Calculated properties

Formula	Space group	System	Theory	Calculated electronic band gap [eV]
Hf4SnPN2	P-6m2	-	PBEsol	0.00
trigonal Zn2CdSe2Te	P3m1	-	HSE12s	0.84
rhombohedral AuSrBaGe	R3m	lattice fixed to that of BaSrCuGe	r2SCAN	0.00
RbMgH2Cl	P4/mmm	-	HSE06	2.90